DFT results

Formula; Space group; System; Theory; Remark; Result
orthorhombic Ca2PbSn5; #47; shear strain of +1.5% between the [100] and [001] directions; DFT-PBEsol; -; "mean nearest-neighbour distance 3.301 Å; min. Sn–1NN distance 3.286 Å; longest Sn–neighbour distance in the first coordination sphere 3.394 Å"
trigonal Ge2C; #156; -; DFT-PBEsol; doubtful: the k-mesh, or the interpolation on it, may be too coarse; "mean nearest-neighbour distance 2.097 Å; longest Ge–neighbour distance in the first coordination sphere 2.894 Å"
ZrAl2Sn; Pmm2; -2% uniaxial strain along [100]; DFT-PBE; doubtful: the differences between the cells may be largely numerical noise or rounding; "mean nearest-neighbour distance 2.970 Å; min. Al–1NN distance 2.953 Å"
rhombohedral ScY2AlO6; #146; in the ScIn2AlO6 lattice; DFT-PBEsol; -; "mean nearest-neighbour distance 1.972 Å; average distance from the Y site to its 6 nearest neighbors 2.217 Å"
PbZrO3; Pm-3m; on the lattice of PbTiO3; DFT-PBE; -; "mean nearest-neighbour distance 2.148 Å; average distance from the Zr site to its 6 nearest neighbors 1.983 Å"
Y3Si6N11; P4bm; +2% uniaxial strain along [001], other dimensions held; DFT-PBE; -; "mean nearest-neighbour distance 1.828 Å; min. N–1NN distance 1.691 Å; longest N–neighbour distance in the first coordination sphere 1.784 Å"
Mg3ZnO4; P4/mmm; -4.5% uniaxial strain along [001], other dimensions held; DFT (LDA); -; "mean nearest-neighbour distance 1.987 Å; min. Mg–1NN distance 1.975 Å; longest Mg–neighbour distance in the first coordination sphere 2.091 Å"
cubic RuSi2; #225; in the CoSi2 lattice; DFT-PBEsol; -; "mean nearest-neighbour distance 2.301 Å; average distance from the Ru site to its 8 nearest neighbors 2.301 Å"